Simulation summary

- a parallel bilayer of MoSi2N4 sliding from AbBcBbA BcCaCcB to AbBcBbA CaAbAaC stacking, at -4% biaxial strain, sites lettered from the bottom, anions in capitals: rev-vdW-DF2 (remark: not checked against measurements; this method probably binds layers somewhat too strongly) interlayer binding energy 23.00 meV/Å², sliding barrier 8.27 meV per unit cell, sliding barrier per area 1.229 meV/Å²
- ZnInGaO4 (R3m), P substitutional on In, ordered model, charge +2, no free-carrier scattering, 1e20 defects/cm³: PBEsol (partly with r²SCAN force constants) + T-matrix and Boltzmann transport (remark: the same calculation in r2SCAN missed its lab check on dopants that give free carriers; the real, disordered material conducts heat much less well) mean phonon-defect scattering rate from the mass change alone (3 THz) 11 ns⁻¹
- additional C atom in a-W64B20N16, in one cell, at the highest saddle of the easiest endless path, with nearby atoms B 1.68, W 2.02, W 2.08, W 2.22, W 2.35 Å away: r2SCAN (remark: a learned potential made the glass) Bader charge of C -1.41 e, rough partial volume of C 6.8 Å³, largest displacement of a host atom (one of W) 0.66 Å
- polar Pca2_1 Hf0.5Zr0.5O2(001) slab between the Ta faces of two TaN(111) electrodes shorted together, 8 cation planes thick, ordered alloy, rock-salt TaN strained to fit the film, abrupt single-domain model, polarization counted from cubic fluorite, with 1/2 F added for each outermost cation at its top interface, polarized away from the top interface, planes counted from the interface that the polarization points away from: r²SCAN+rVV10 (remark: not checked against measurements; an electrode reconstructed) out-of-plane polar cation-anion offset in cation plane 2 0.28 Å, out-of-plane polar cation-anion offset in cation plane 3 0.30 Å, out-of-plane polar cation-anion offset in cation plane 4 0.31 Å, out-of-plane polar cation-anion offset in cation plane 5 0.31 Å, out-of-plane polar cation-anion offset in cation plane 6 0.31 Å, out-of-plane polar cation-anion offset in cation plane 7 0.31 Å
- gaseous BMe3(NHMe2), name: (dimethylamine)trimethylboron: PBE0-D3(BJ)//ωB97X-D3(BJ) (remark: not checked against measurements) vertical ionization energy 9.16 eV, adiabatic ionization energy 8.06 eV
- Si(100)-(2×1), with one H on each dimer atom, etch step (*Si)2(*SiH)SnH + H2O2(g) → (*Si)(*SiH)SnH(OH) + *Si(OH) (H2O2 breaking the Sn-Si back bond; Sn in place of the reacting Si atom), 1.18 nm² cell: RPBE//r²SCAN+rVV10 (remark: not checked against measurements) adsorption energy before reaction (negative if bound) 0.12 eV, reaction energy (from the separated reactants to the product) -2.95 eV
- antipolar orthorhombic (Pbca) ZrO2 with In on 6.25% of the cation sites and compensating vacancies on 1.56% of the O sites, clamped to the polar phase's (001) plane at -2% biaxial strain, in its own lowest orientation, one quasi-random Zr30In2O63 cell: PBEsol (remark: not checked against measurements) shortest edge of the pseudocubic cell 4.959 Å, middle edge of the pseudocubic cell 5.152 Å, longest edge of the pseudocubic cell 5.260 Å
- clean (0001) surface of Co, reaction TiCl3* → TiCl2* + Cl* (further dissociation; following TiCl4 → TiCl3* + Cl*; the grafted Ti is bonded to seven Co of the surface), 0.84 nm² cell: r²SCAN+rVV10 (remark: not checked against measurements) activation barrier 0.49 eV, reverse barrier 0.15 eV
- aqueous-phase oxidation of GeH3-SiH3 (a model cluster for SiGe) with H2SO5 at the Ge-Si bond, 3 further explicit waters, etchant at 1 mol/L, its parts already together, one-step oxidation: ωB97M-V/C-PCM//B3LYP-D4 (remark: this method missed its lab check; the change with temperature is unreliable; ωB97M-V's barriers for Ge and SiGe are far above those from measured etch rates) log10 of the Eyring rate per bond in s⁻¹ (80 °C, 1 mol/L of preassociated etchant) -10.9, log10 of the Eyring rate per bond in s⁻¹ (130 °C, 1 mol/L of preassociated etchant) -9.0
- diamond-cubic Ge, Sb–Ga defect pair (Sb_Ge–Ga_Ge), at the measured lattice, charge 0, atom: Ge with 1 Ga at 2.41 Å and 3 Ge at 2.44 Å, 2.4 Å from the defect: HSE06 ΔSCF on r²SCAN geometries (remark: such values missed their lab check; one k-point can split like atoms by about 0.3 eV) core-level Ge 2p binding-energy shift (relative to the perfect crystal) -0.30 eV
- N on O's site near the interface of SiO2 on the polar faces of Al0.25Ga0.75N, 2.1 Å into the amorphous SiO2 from interface 2, the N face, (000-1), of Al0.25Ga0.75N against SiO2, at a site bonded to 1 Ga + 1 Si, Fermi level at the VBM of Al0.25Ga0.75N, against N2 molecules and O2 molecules: HSE06 (remark: one site in one model; not checked against measurements) formation energy (charge +2) 2.56 eV, formation energy (charge +1) 3.41 eV, formation energy (charge 0) 5.06 eV, formation energy (charge -1) 7.25 eV
- bare α-quartz SiO2(0001) with surface bonds closed into ≡Si–O–Si≡ bridges, one impact of a neutral 25 eV Ne atom, incident along the normal, aimed at a point 0.1 Å from the highest Si atom, on a line that passes 1.57 Å from O at the top and 1.51 Å from O 0.1 Å below the top, slab at 0 K, depths below the host's highest atom, negative above it: r²SCAN molecular dynamics (remark: one trajectory, not a mean) depth of the projectile (at 0.8 fs) -2.67 Å, depth of the projectile (at 5 fs) -2.02 Å, depth of the projectile (at 9.3 fs) -1.38 Å, depth of the projectile (at 14.5 fs) -0.67 Å, depth of the projectile (at 17.5 fs) -0.44 Å, depth of the projectile (at 27 fs) -0.74 Å
- SiO2 on 4H-SiC(11-20), C atom (bonded to 3 Si at 1.78 to 1.81 Å; 2.0 Å from the defect's centre; 5.4 Å into the 4H-SiC from the interface) at a Si vacancy (charge -2; spin moment 2 μB; 3.8 Å into the 4H-SiC from the interface) in a stack: HSE06 ΔSCF (remark: atoms' shifts narrowly missed their lab check; one small model of the interface; the mean of any spin-split line) core-level C 1s binding-energy shift (relative to the mean line inside the 4H-SiC without the defect) -2.59 eV
- monoclinic HfO2, Nb–Ca defect pair (Nb_Hf–Ca_Hf), charge -2, spin 1/2, about C1 symmetry, nucleus: Hf with 7 O at 2.04 to 2.24 Å, 3.59 Å from the atom with the most spin: DD-PBE0 on HSE06 geometries net spin on the atom (in its Voronoi cell) 0.001 electrons
- amorphous Ga-Zn-O with Ga:Zn = 1:1, Zn atom (bonded to 4 O; 2.51 Å from the defect) at interstitial H (charge -1; as a hydroxyl; nearest metals Zn at 2.4 Å, Zn at 2.5 Å, Ga at 2.6 Å, Zn at 2.7 Å and Ga at 2.9 Å): r2SCAN (remark: not checked against measurements; a learned potential made the glass; metals trap two of the electrons; without the cell's charged background, about 0.2 eV higher per unit of positive charge; with the core hole its sign may differ) initial-state Zn 1s binding-energy shift (relative to its element's mean in the defect-free film) -0.51 eV, initial-state Zn 1s binding-energy shift (relative to the same atom without the defect) 0.00 eV
- SiF2(CH3)2 + HF → SiF3CH3 + CH4 protolysis transition state in the gas phase, singlet path: ωB97X-D3(BJ) magnitude of the imaginary frequency 929 cm-1, Si-H distance (additional bond between the two reactants) 1.80 Å, Si-H Mayer bond order (additional bond between the two reactants) 0.15, total Hirshfeld charge on the first reactant's atoms 0.08 e
- TiSi2 (Cmcm), Br migration by the interstitial mechanism, at rest Br takes a site of Si and pushes that atom out, in the fastest direction, along [001]: PBEsol + harmonic transition-state theory on rescaled r²SCAN geometries and vibrations (remark: not checked against measurements; the lowest interstitial has a host atom off its site, which may take a high barrier to reach; the small cell strains the saddle, raising its energy; the barrier for three-dimensional diffusion is at rougher settings; one hop wasn't confirmed by a DFT saddle, so a barrier may be higher; a lower path may have been missed; most of the impurity would be trapped at vacancies, so a measured diffusivity would be lower; reaching this path from the most stable site may cost more) log10 of the diffusivity in m²/s (100 °C) -25.8, log10 of the diffusivity in m²/s (400 °C) -17.2, log10 of the diffusivity in m²/s (800 °C) -13.2, activation energy of diffusion (Arrhenius slope at 400 °C) 1.43 eV, log10 of the diffusion prefactor D0 in m²/s (400 °C) -6.5
- Re_6 on single-layer MoS2, lowest form found, unreacted with the surface: HSE06+D3(BJ)//r²SCAN+rVV10 (remark: the same calculation in r2SCAN+rVV10 missed its lab check; the intact adatom is only metastable) binding energy per atom against isolated adatoms (positive if bound) 2.83 eV
- amorphous In-Zn-O with In:Zn = 5:1, Zn atom (neighbours O at 1.92, 1.92 and 1.93 Å; H at 1.70 Å; nearest metal In at 2.97 Å; 1.7 Å from the defect) at interstitial H (charge -1; as H on metal; nearest metals Zn at 1.7 Å, In at 1.9 Å, In at 2.3 Å, In at 3.1 Å and In at 3.4 Å): LAK ΔSCF on r²SCAN geometries (remark: not checked against measurements; a learned potential made the glass; usually not the lowest form at this charge; without the cell's charged background, about 0.2 eV higher per unit of positive charge) core-level Zn 2p binding-energy shift (relative to its element's mean in the defect-free film) -0.32 eV
- zinc-blende GaAs (F-43m), Be–As defect pair (Be_Ga–As_Ga), in its lowest form at each charge: HSE06 lowest principal value of the elastic dipole (positive if it expands the crystal) (charge 0) -3.5 eV, middle principal value of the elastic dipole (positive if it expands the crystal) (charge 0) -3.2 eV, highest principal value of the elastic dipole (positive if it expands the crystal) (charge 0) -2.0 eV
- wurtzite AlN, vacancy–Y defect pair (v_Al–Y_Al), charge -1, spin 1, about Cs symmetry, nucleus: Al with 4 N at 1.86 to 1.90 Å, 1.86 Å from the atom with the most spin, mean of 2 alike: HSE06 net spin on the atom (in its Voronoi cell) 0.000 electrons, net s spin on the atom (in its PAW sphere) -0.003 electrons, net p spin on the atom (in its PAW sphere) -0.005 electrons, net d spin on the atom (in its PAW sphere) 0.004 electrons
- MoOCl3 on H-precovered Mo(110) (10.7 H/nm²), 1.12 nm² cell: rev-vdW-DF2 (remark: this method missed its lab check on clean surfaces; it may split as it lands) adsorption energy (negative if bound) -4.35 eV
- zinc-blende GaP (F-43m), H on P's site, charge +2, H relaxed off the site: PBEsol (partly with r²SCAN force constants) + T-matrix (remark: not checked against measurements; the defect's scattering is probably a little low; a charged defect's resonance can depend on the cell's size; rough, as an atom is too loosely held to be harmonic) lowest resonant phonon-scattering frequency (sharp or broad, from the scattering phase shifts) 1.7 THz
- PtAl2 (Fm-3m), Y substitutional on Al: PBEsol on r²SCAN geometries (remark: not checked against measurements; may not be converged with the cell's size) solution energy (against bulk Y and bulk Al) 0.52 eV
- Si–Ge bond scission in aqueous SiH2(OH)-GeH3, a molecular model of SiGe, by H2O with the aid of NH3, 3 further explicit waters, etchant at 1 mol/L, associative path: B3LYP-D4/C-PCM (remark: this method missed its lab check; ωB97M-V's barriers for Ge and SiGe are far above those from measured etch rates) Gibbs energy rise at 25 °C (between the two points that set ωB97M-V's barrier) 55.2 kJ/mol
- Ir(111)/bcc Ta(110) CSL heterointerface containing Mn, most stable site, one solute atom per 0.77 nm², matched at 6:5 surface cells, rotated by 19.5°, Ta strained by 0.8% and -1.3%: r2SCAN (remark: an idealized interface, with no sites tried inside the Ta) shortest Mn-Ir distance from the solute 2.66 Å, Bader charge of the Mn solute 1.01 e, Hirshfeld magnetic moment of the Mn solute 3.50 μB, Voronoi volume of the Mn solute 14.2 Å³
- Ir interstitial in a-GeO2, charge 0, mean over cells' lowest sites: r2SCAN (remark: this method missed its lab check; a learned potential made the glass) distance from Ir to its nearest atom 1.92 Å
- ZrSSe/ZrS2 stack with the upper layer slid 1/6 of the long diagonal away from AbC CbA stacking, ZrSSe uppermost in Se-Zr-S order from the bottom, sites lettered from the bottom, anions in capitals, strained to a common lattice, AbC AcB is at 1/3: r²SCAN+rVV10 (remark: not checked against measurements) energy relative to AbC AcB stacking 39.52 meV per unit cell, interlayer spacing between the facing atomic planes 3.406 Å, electrostatic potential step (vacuum above minus below) 84.4 mV
- reaction Rh(CH2CHCHCH2)(Cp)* → Rh(cyclo[CCHCHCHCH])(CH2CHCHCH2)* + H* on Rh(211) precovered with 7.3 CO per nm², 1.78 nm² cell: harmonic transition-state theory on rev-vdW-DF2 (remark: this method missed its lab check on clean surfaces' barriers; may be too fast, as any rise to the separated fragments isn't counted) log10 of the forward rate constant in s⁻¹ (200 °C) 1.5, log10 of the forward rate constant in s⁻¹ (300 °C) 3.5, log10 of the forward rate constant in s⁻¹ (400 °C) 4.9, log10 of the reaction probability per collision from the gas (300 °C, if the layer doesn't block it) 0.0
- (0001) surface of β-Si3N4 with NH2 and NH coverages of 6.0 and 6.0 nm⁻², N atom (in C4H12N2Si; bonded to 2 C and Si; N-C 1.45 Å, N-Si 1.71 Å) of the adsorbed product of the step N-SiH(NMe2)2* + H → N-SiH(NMe2)(NMeCH2)* + H2 (earlier: SiH(NMe2)3 binds at N-H and loses NMe2 as HNMe2), coverage 0.67 per nm²: r²SCAN on r²SCAN+rVV10 geometries (remark: the product may have lower forms) Bader charge of N (ground state) -1.56 e, Bader charge of N (with the core hole, counting its charge) -1.33 e, adsorbate's gain of Bader electrons with the core hole (which overstates the charge transfer) 0.11
- pristine m-ZrO2(-111), ordered monolayer of the phosphonic acid C12H11O3P (R-PO(OH)2 → RPO3H* + H*, R = biphenyl-4-yl, H* on a surface anion), 2.25 molecules per nm², 1 per cell: optB88-vdW on rev-vdW-DF2 geometries (remark: not checked against measurements; protons moved, so the layer isn't quite the equation's product) reaction energy per molecule (from the uncoated surface and the gas, negative if favourable) -3.87 eV
- wurtzite GaN (P63mc), Zn–Li defect pair (Zn_Ga–Li_Ga), net spin 1 μB at charge -2 and 0 μB at charge -3: r2SCAN (remark: the pair isn't bound at some charges) mass-weighted displacement ΔQ between the charge states (-2/-3) 1.49 amu^½ Å, largest displacement of an atom between the charge states (-2/-3) 0.14 Å